Simulation summary

Q: What does PET-OMAD-S (machine-learned potential) give for ordered Hf₀.₇₅Zr₀.₂₅N [Pmm2]?
A: The formation enthalpy is -1.9 eV/atom.

Task: estimate the PBEsol result for ordered PbSnSe₁.₅Te₀.₅ [Pmmm].
Answer: formation enthalpy -0.4 eV/atom

Q: What does r²SCAN give for MgCdGe2Bi2As2 [C2] (remark: doubtful: it includes the strain energy of another functional's geometry)?
A: The formation enthalpy is -0.1 eV/atom.

Q: What does r²SCAN give for In₂Ga₄P₃Bi₃ [P3m1]?
A: The formation enthalpy is -0.1 eV/atom.

Task: estimate the HSE06 result for CuAuCa₂ [P4/mmm].
Answer: formation enthalpy -0.4 eV/atom

Task: estimate the HSE06 result for GaNaS₂ [I4/mcm].
Answer: formation enthalpy -1.0 eV/atom

Task: estimate the MS0 result for PdTeSe [P3m1].
Answer: formation enthalpy -0.4 eV/atom

Task: estimate the HSE06 result for OsSc₂Zn₃ [P4/mmm].
Answer: formation enthalpy -0.4 eV/atom

Task: estimate the r²SCAN result for Cd₅PbSe₆ [R3].
Answer: formation enthalpy -0.7 eV/atom

Task: estimate the SG4 result for SnCu₂Au₂Sb [R3m].
Answer: formation enthalpy 0.1 eV/atom

Task: estimate the HSE06 result for VTaGe [Fmmm].
Answer: formation enthalpy -0.3 eV/atom

Q: What does r²SCAN give for Ag₄TiY [Cmmm]?
A: The formation enthalpy is -0.1 eV/atom.

Q: What does r²SCAN+D3(BJ) give for Bi₃S₃O₂ [I4/mmm]?
A: The formation enthalpy is -0.9 eV/atom.

Task: estimate the BEEF-vdW result for LaRh2Pt3 [Cmmm].
Answer: formation enthalpy -0.6 eV/atom

Q: What does PBEsol give for ordered BeCd₀.₅Zn₀.₅Se₂ [P3m1]?
A: The formation enthalpy is -0.6 eV/atom.

Q: What does HSE06 give for SrAs2 [P21/m]?
A: The formation enthalpy is -0.8 eV/atom.